- Zn₅STe₄ [I4̄, No. 82]: DFT-r2SCAN energy at which optical absorption first reaches 10 per micrometre 2.941 eV, reflectance at 589 nm 26.65 %, real refractive index (589 nm) 3.124, imaginary part of the refractive index at 589 nm 0.174, real refractive index (193 nm) 1.932, imaginary part of the refractive index at 193 nm 2.385
- GaLuCl₆ [C2, No. 5], fixed InGaCl₆ cell: rev-vdW-DF2 energy at which optical absorption first reaches 10 per micrometre 3.731 eV, reflectance at 589 nm 12.06 %, real refractive index (589 nm) 2.064, imaginary part of the refractive index at 589 nm 0.000, real refractive index (193 nm) 2.398, imaginary part of the refractive index at 193 nm 1.031
- AlGa₂N₂P [Imm2, No. 44], under biaxial strain of +0.5% in the (010) plane: DFT-PBEsol energy at which optical absorption first reaches 10 per micrometre 2.890 eV, reflectance at 589 nm 26.08 %, real refractive index (589 nm) 3.075, imaginary part of the refractive index at 589 nm 0.182, real refractive index (193 nm) 2.445, imaginary part of the refractive index at 193 nm 2.233
- TiAlAuSe₄ [I4̄, No. 82], fixed AgAlTiSe₄ cell: CAM-B3LYP energy at which optical absorption first reaches 10 per micrometre 4.743 eV, reflectance at 589 nm 17.44 %, real refractive index (589 nm) 2.434, imaginary part of the refractive index at 589 nm 0.000, real refractive index (193 nm) 2.382, imaginary part of the refractive index at 193 nm 1.728